Formula	Symmetry	Functional	Computed least direct gap with spin-orbit coupling [eV]
Cs2NaLuBi2	Ibam	r²SCAN+rVV10	1.32
K2TiSb2Se6	C2/m, No. 12	r²SCAN+rVV10	0.62
Bi<sub>4</sub>Sc<sub>2</sub>Sr<sub>3</sub>	C2/m, no. 12	r²SCAN+rVV10	0.62
CuLi<sub>2</sub>I<sub>3</sub>	Cc, no. 9	r²SCAN+rVV10	2.98